{"formula": "(0001) surface of α-Al2O3, hydroxylated with 15.3 bridging OH per nm²", "case": "reaction O-H* + Al2Cl6 → O-Al2Cl5* + HCl (first ligand exchange), A_cell = 1.37 nm²", "xc": "r²SCAN+rVV10", "remark": "charges from the smooth valence density", "Bader charge of the reacting H atom at the transition state [e]": 0.42, "Bader charge of the reacting Al atom at the transition state [e]": 2.46}
{"formula": "4H-SiC(0001) with every top-layer Si capped by one OH", "case": "reaction O-H* + ZnEt2 → O-ZnEt* + C2H6 (first ligand exchange), A_cell = 0.98 nm²", "xc": "r²SCAN+rVV10", "remark": "on the hexagonally stacked one of this polytype's two terraces; charges from the smooth valence density", "Bader charge of the reacting H atom at the transition state [e]": 0.46, "Bader charge of the reacting Zn atom at the transition state [e]": 1.00, "Bader charge of the reacting C atom at the transition state [e]": -0.30}
{"formula": "β-Si3N4(0001) slab with 6.0 NH2 and 6.0 NH surface sites per nm²", "case": "reaction N-H* + SiH2(NMe2)2 → N-SiH2(NMe2)* + HNMe2 (first ligand exchange), A_cell = 1.50 nm²", "xc": "r²SCAN+rVV10", "remark": "charges from the smooth valence density", "Bader charge of the reacting H atom at the transition state [e]": 0.47, "Bader charge of the reacting Si atom at the transition state [e]": 2.86}
{"formula": "a-SiO2 surface with an areal OH density of 4.1 × 10¹⁴ cm⁻²", "case": "reaction O-H* + O-La(OH)2* → (O)2La(OH)* + H2O (condensation; following O-H* + LaCp3 → O-La(C5H5)2* + CpH and then O-La(C5H5)2* + H2O → O-La(C5H5)(OH)* + CpH and then O-La(C5H5)(OH)* + H2O → O-La(OH)2* + CpH; the grafted La is bonded to two O and three OH of the surface), A_cell = 1.45 nm²", "xc": "r²SCAN+rVV10", "remark": "one patch of a glass that a learned potential made; other bonds change too; charges from the smooth valence density", "Bader charge of the reacting H atom at the transition state [e]": 0.66, "Bader charge of the reacting La atom at the transition state [e]": 2.25}